DFT results

Task: estimate the revPBE result for a neutral selenium-site vacancy in PdSe2 (Pa-3) (in the palladium-rich limit, using a cell of 24 atoms) (remark: doubtful: it includes the strain energy of another functional's geometry).
Answer: defect formation energy 0.38 eV

Q: What does r2SCAN give for neutral hydrogen in an interstitial position in hexagonal diamond (C) (vs. pure elements, 72 atoms/cell)?
A: The defect formation energy is 5.23 eV.

Q: What does PET-OMat-S (machine-learned potential) give for a neutral germanium-on-zirconium antisite (5-fold site) in Zr2V2GeSi (P4mm) (vs. pure elements, 24 atoms/cell)?
A: The defect formation energy is 3.24 eV.

Task: estimate the PBEsol+D3(BJ) result for a neutral aluminum-on-indium antisite in InAlN2 (I-42d) (vs. pure elements, 32 atoms/cell) (remark: doubtful: it includes the strain energy of another functional's geometry).
Answer: defect formation energy -2.28 eV

Q: What does SevenNet-l3i5 (machine-learned potential) give for neutral fluorine in an interstitial position in β-SiC (in the silicon-rich limit, using a cell of 54 atoms)?
A: The defect formation energy is 1.63 eV.

Q: What does PW91 give for the neutral magnesium self-interstitial in Mg2SSe (R-3m) (vs. pure elements, 28 atoms/cell) (remark: doubtful: it includes the strain energy of another functional's geometry)?
A: The defect formation energy is 4.04 eV.

Q: What does AM05 give for a neutral silicon-site vacancy (6-fold site) in TiReSi (P-62m) (vs. pure elements, 27 atoms/cell) (remark: doubtful: it includes the strain energy of another functional's geometry)?
A: The defect formation energy is 4.88 eV.

Q: What does PBEsol give for the neutral carbon self-interstitial in Zr3CN (R-3) (vs. pure elements, 30 atoms/cell)?
A: The defect formation energy is -1.49 eV.

Q: What does MACE-MPA-0 (machine-learned potential) give for a neutral silver-site vacancy (site 2 of 2) in Ag2GaVTe4 (I-4) (vs. pure elements, 32 atoms/cell)?
A: The defect formation energy is 0.25 eV.

Q: What does MACE-MPA-0 (machine-learned potential) give for a neutral mercury-site vacancy in KHg2 (Imma) (in the potassium-rich limit, using a cell of 24 atoms)?
A: The defect formation energy is 0.06 eV.

Task: estimate the RPBE result for neutral oxygen in an interstitial position in NaSb (P2_1/c) (in the antimony-rich limit, using a cell of 32 atoms) (remark: doubtful: it includes the strain energy of another functional's geometry).
Answer: defect formation energy -1.79 eV

Task: estimate the PET-OMat-S (machine-learned potential) result for a neutral iron-site vacancy (site 4 of 4) in Fe7Ni (Cmmm) (in the nickel-rich limit, using a cell of 32 atoms).
Answer: defect formation energy 1.96 eV

Task: estimate the PBEsol result for a neutral cobalt-on-silicon antisite in CoZnSiO4 (Imma) (vs. pure elements, 28 atoms/cell).
Answer: defect formation energy 4.24 eV

Q: What does MACE-MPA-0 (machine-learned potential) give for a neutral nickel-site vacancy in RuCoNi2Si8 (P4/mmm) (vs. pure elements, 24 atoms/cell)?
A: The defect formation energy is 2.23 eV.

Task: estimate the MEAM (force field) result for the neutral aluminum self-interstitial in hcp Al (vs. pure elements, 48 atoms/cell).
Answer: defect formation energy 2.30 eV

Q: What does LDA give for a neutral C vacancy (next to 4 Nb and 2 Ta) in TaNbC (P2/m) (24-atom cell, from the pure elements)?
A: The defect formation energy is 3.07 eV.

Q: What does AM05 give for a neutral Se vacancy (site 2 of 2) in Cd2SeTe (P2) (24-atom cell, from the pure elements) (remark: doubtful: it includes the strain energy of another functional's geometry)?
A: The defect formation energy is 2.90 eV.

Task: estimate the LDA result for a neutral Ga vacancy (next to 1 As and 3 Sb) in Ga3PAsSb (P3m1) (24-atom cell, from the pure elements).
Answer: defect formation energy 1.48 eV

Task: estimate the PET-MAD-S 1.6 (machine-learned potential) result for a neutral Zn vacancy (site 1 of 4) in CdZn2S3 (P3m1) (36-atom cell, from the pure elements).
Answer: defect formation energy 4.36 eV

Q: What does PBE give for a neutral aluminum-site vacancy in GaAlO3 (R-3) (vs. pure elements, 40 atoms/cell) (remark: doubtful: it includes the strain energy of another functional's geometry)?
A: The defect formation energy is 11.89 eV.

Task: estimate the PET-OMAD-S (machine-learned potential) result for a neutral As vacancy in TaNbAsP (Imm2) (36-atom cell, from the pure elements).
Answer: defect formation energy 3.78 eV

Q: What does LDA give for a neutral Te interstitial in MoReS2Te2 (Imm2) (24-atom cell, from the pure elements) (remark: doubtful: it includes the strain energy of another functional's geometry)?
A: The defect formation energy is 2.77 eV.

Q: What does PET-OMat-S (machine-learned potential) give for a neutral Si vacancy in Ir2ZnSi2 (P-3m1) (30-atom cell, from the pure elements)?
A: The defect formation energy is 1.87 eV.

Q: What does r2SCAN+SOC give for the neutral silicon self-interstitial in SnGe4Si7 (P1) (vs. pure elements, 24 atoms/cell) (remark: doubtful: it includes the strain energy of another functional's geometry)?
A: The defect formation energy is 3.96 eV.